Computed values

According to r²SCAN, a Ga atom (bonded to 5 O at 1.82 to 2.28 Å) in amorphous Ga-Zn oxide (Ga:Zn = 1:1) (defect-free, quenched sample 3) (remark: such values missed their lab check; a learned potential made the glass) has a C_Q (e²qQ/h) of ⁷¹Ga of -29.5 MHz and an electric field gradient asymmetry parameter of 0.55.

According to LAK on r2SCAN geometries, a Ga atom (bonded to 4 O; 2.76 Å from the defect) at interstitial H (charge -1; as a hydroxyl; nearest metals Ga at 2.4 Å, Ga at 2.5 Å, Ga at 2.8 Å, In at 2.9 Å and In at 3.2 Å) in a-In-Ga-O (cation ratio In:Ga = 1:2) (remark: such values missed their lab check; a learned potential made the glass; metals trap two of the electrons, and in HSE06 such forms are almost never as stable as charge +1; includes a lasting rearrangement of the glass) has a C_Q (e²qQ/h) of ⁷¹Ga of 19.5 MHz.

According to LAK on r2SCAN geometries, a Ga atom (neighbours O at 1.86, 1.90 and 1.93 Å; H at 1.54 Å; nearest metal Ga at 3.21 Å; 1.54 Å from the defect) at interstitial H (charge -1; as H on metal; nearest metals Ga at 1.5 Å, Ga at 2.6 Å, Ga at 2.8 Å, Ga at 3.4 Å and Zn at 3.4 Å) in amorphous In-Ga-Zn-O (In:Ga:Zn = 1:2:1) (remark: such values missed their lab check; a learned potential made the glass; usually not the lowest form at this charge; includes a lasting rearrangement of the glass) has a C_Q (e²qQ/h) of ⁷¹Ga of -28.4 MHz and an electric field gradient asymmetry parameter of 0.35.

According to LAK on r2SCAN geometries, a Ga atom (bonded to 5 O; 3.61 Å from the defect) at interstitial H (charge -1; as H on metal; nearest metals Ga at 1.7 Å, Ga at 1.8 Å, Zn at 2.7 Å, Zn at 3.0 Å and Ga at 3.1 Å) in a-Ga-Zn-O (cation ratio Ga:Zn = 2:1) (remark: such values missed their lab check; a learned potential made the glass; usually not the lowest form at this charge) has a C_Q (e²qQ/h) of ⁷¹Ga of 25.4 MHz.

At the HSE06 on r2SCAN geometries level, a Ga atom (bonded to 4 O; to 5 O without the defect; 2.10 Å from the defect) at an O vacancy (charge +2; the missing O was bonded to 3 Ga; nearest metals Ga at 1.6 Å, Ga at 2.0 Å, Ga at 2.1 Å, Ga at 3.6 Å and Ga at 3.6 Å) in amorphous Ga2O3 (remark: such values missed their lab check; a learned potential made the glass; includes a lasting rearrangement of the glass) shows a C_Q (e²qQ/h) of ⁷¹Ga of 13.9 MHz.

At the r²SCAN level, a Ga atom (bonded to 4 O; to 5 O without the defect; 2.28 Å from the defect) at an O vacancy holding one H (charge +1; as H on metal; the missing O was bonded to 1 In and 2 Ga; nearest metals Ga at 1.7 Å, In at 2.1 Å, Ga at 2.3 Å, Ga at 3.2 Å and Ga at 3.4 Å) in amorphous In-Ga oxide (In:Ga = 1:5) (remark: such values missed their lab check; a learned potential made the glass) shows a C_Q (e²qQ/h) of ⁷¹Ga of 22.6 MHz and an electric field gradient asymmetry parameter of 0.65.

According to LAK on r2SCAN geometries, a Ga atom (bonded to 5 O; to 6 O without the defect; 3.97 Å from the defect) at an O vacancy (charge +2; the missing O was bonded to 3 In and 1 Ga; nearest metals In at 2.4 Å, In at 2.4 Å, In at 2.5 Å, Ga at 2.6 Å and Ga at 2.6 Å) in amorphous In-Ga-Zn-O (In:Ga:Zn = 2:3:1) (remark: such values missed their lab check; a learned potential made the glass; includes a lasting rearrangement of the glass) has a C_Q (e²qQ/h) of ⁷¹Ga of 13.5 MHz.

At the LAK on r2SCAN geometries level, a Ga atom (bonded to 5 O; 2.43 Å from the defect) at interstitial H (charge -1; as a hydroxyl; nearest metals Ga at 2.4 Å, In at 2.5 Å, In at 2.6 Å, Ga at 2.9 Å and In at 3.1 Å) in amorphous In-Ga-Zn-O (In:Ga:Zn = 3:1:1) (remark: such values missed their lab check; a learned potential made the glass; it may ionize in a larger cell; metals trap two of the electrons, and in HSE06 such forms are almost never as stable as charge +1; includes a lasting rearrangement of the glass) shows a C_Q (e²qQ/h) of ⁷¹Ga of 13.6 MHz.

According to r²SCAN, a Ga atom (bonded to 4 O; 2.46 Å from the defect) at interstitial H (charge -1; as H on metal; nearest metals Zn at 1.6 Å, Zn at 2.0 Å, Zn at 2.4 Å, Ga at 2.5 Å and Ga at 2.9 Å) in amorphous Ga-Zn oxide (Ga:Zn = 1:2) (remark: such values missed their lab check; a learned potential made the glass; usually not the lowest form at this charge; includes a lasting rearrangement of the glass) has a C_Q (e²qQ/h) of ⁷¹Ga of 22.7 MHz and an electric field gradient asymmetry parameter of 0.64.

According to r²SCAN, a Ga atom (bonded to 4 O; 3.24 Å from the defect) at an O vacancy holding two H (charge +2; as one H on metal and a hydroxyl; the missing O was bonded to 3 Ga and 1 Zn; nearest metals Ga at 1.8 Å, Ga at 2.0 Å, Ga at 2.4 Å, Zn at 2.7 Å and Ga at 3.5 Å) in amorphous In-Ga-Zn-O (In:Ga:Zn = 1:4:1) (remark: such values missed their lab check; a learned potential made the glass) has a C_Q (e²qQ/h) of ⁷¹Ga of 9.0 MHz and an electric field gradient asymmetry parameter of 0.76.

According to r²SCAN, a Ga atom (bonded to 4 O; 2.75 Å from the defect) at interstitial H (charge +1; as a hydroxyl; nearest metals Ga at 2.4 Å, Zn at 2.6 Å, Zn at 2.6 Å, Ga at 2.8 Å and Zn at 3.1 Å) in amorphous In-Ga-Zn oxide (In:Ga:Zn = 1:3:6) (remark: such values missed their lab check; a learned potential made the glass; the sign means little, as η is near 1) has a C_Q (e²qQ/h) of ⁷¹Ga of 18.8 MHz and an electric field gradient asymmetry parameter of 0.93.

At the HSE06 on r2SCAN geometries level, a Ga atom (bonded to 4 O; 3.85 Å from the defect) at an O vacancy with one H 3.9 Å away (charge -1; as H on metal; the missing O was bonded to 2 Ga and 1 Zn; the metals nearest to the vacant site are Zn at 1.2 Å, Ga at 1.8 Å, Ga at 2.2 Å, Zn at 3.1 Å and Zn at 3.6 Å) in amorphous In-Ga-Zn oxide (In:Ga:Zn = 1:3:2) (remark: such values missed their lab check; a learned potential made the glass; metals trap two of the electrons, and in HSE06 such forms are almost never as stable as charge +1; includes a lasting rearrangement of the glass) shows a C_Q (e²qQ/h) of ⁷¹Ga of -23.6 MHz.

According to r²SCAN, a Ga atom (bonded to 4 O; 2.92 Å from the defect) at interstitial H (charge +1; as a hydroxyl; nearest metals Ga at 2.5 Å, In at 2.7 Å, Ga at 2.9 Å, In at 3.1 Å and Zn at 3.1 Å) in amorphous InGaZnO4 (cooled at 3 K/ps) (remark: such values missed their lab check; a learned potential made the glass) has a C_Q (e²qQ/h) of ⁷¹Ga of 20.4 MHz and an electric field gradient asymmetry parameter of 0.71.

According to HSE06 on r2SCAN geometries, a Ga atom (bonded to 4 O; 2.50 Å from the defect) at interstitial H (charge +1; as a hydroxyl; nearest metals Ga at 2.3 Å, Ga at 2.3 Å, Ga at 2.5 Å, Ga at 3.3 Å and Ga at 3.3 Å) in a-Ga-Zn-O (cation ratio Ga:Zn = 5:1) (remark: such values missed their lab check; a learned potential made the glass) has a C_Q (e²qQ/h) of ⁷¹Ga of 17.7 MHz.

At the HSE06 on r2SCAN geometries level, a Ga atom (bonded to 5 O; to 6 O without the defect; 2.24 Å from the defect) at an O vacancy with one H 3.2 Å away (charge -1; as H on metal; the missing O was bonded to 1 In and 2 Ga; the metals nearest to the vacant site are In at 1.7 Å, Ga at 1.7 Å, Ga at 2.2 Å, Ga at 2.6 Å and Ga at 3.5 Å) in a-In-Ga-O (cation ratio In:Ga = 1:1) (remark: such values missed their lab check; a learned potential made the glass; metals trap two of the electrons, and in HSE06 such forms are almost never as stable as charge +1; includes a lasting rearrangement of the glass) shows a C_Q (e²qQ/h) of ⁷¹Ga of -21.0 MHz.

According to r²SCAN, a Ga atom (bonded to 4 O; 3.02 Å from the defect) at an O vacancy holding two H (charge 0; as two H on metals; the missing O was bonded to 2 In and 2 Ga; nearest metals Ga at 1.8 Å, In at 2.3 Å, Ga at 2.5 Å, In at 2.6 Å and Ga at 3.5 Å) in a-In-Ga-O (cation ratio In:Ga = 3:1) (remark: such values missed their lab check; a learned potential made the glass) has a C_Q (e²qQ/h) of ⁷¹Ga of -12.7 MHz and an electric field gradient asymmetry parameter of 0.28.

According to LAK on r2SCAN geometries, a Ga atom (bonded to 4 O; 2.49 Å from the defect) at an O vacancy holding two H (charge +2; as one H on metal and a hydroxyl; the missing O was bonded to 3 In and 1 Ga; nearest metals In at 2.1 Å, In at 2.2 Å, Ga at 2.4 Å, In at 2.4 Å and Ga at 3.7 Å) in amorphous In-Ga-Zn-O (In:Ga:Zn = 3:2:1) (remark: such values missed their lab check; a learned potential made the glass) has a C_Q (e²qQ/h) of ⁷¹Ga of 21.1 MHz.